In4Te2SeS (P3m1, #156) by PBEsol0 => calculated band gap 1.27 eV
K8SeS3 (Pm-3m) by PBE (remark: without LO-TO splitting) => top optical phonon 170 cm-1
Ge5Si (P3m1, #156), +2% biaxial strain in (0001), no Poisson relaxation by PBEsol => mean distance to the nearest neighbour 2.458 Å, shortest distance from Si to its first shell of neighbours 2.422 Å, longest distance from Si to its first shell of neighbours 2.469 Å
AlB2-type ScB2 by rev-vdW-DF2 => elastic constant C13 71.07 GPa, elastic constant C33 371.2 GPa, elastic constant C44 187.5 GPa, Poisson's ratio (Hill average) 0.119, longitudinal speed of sound in a polycrystal 11.07 km/s, transverse speed of sound in a polycrystal 7.279 km/s
CSi7 (R3, #146), under biaxial strain of +1.6% in the (0001) plane by PBEsol => volume 15.9 Å³/atom
Pt4Au3 (R3m, #160), +2% [0001] uniaxial strain by LDA => lattice constant a 2.769 Å, lattice constant c 49.59 Å, density 20.75 g/cm³, mean distance to the nearest neighbour 2.769 Å, shortest distance from Pt to its first shell of neighbours 2.769 Å, longest distance from Pt to its first shell of neighbours 2.872 Å
Hf4Zn3 (P6/mmm) by PBEsol => density of states within about 0.2 eV of the Fermi level 0.919 states/eV per atom
WVS2Se2 (P3m1, #156) by LDA => net moment 0.04 μB/atom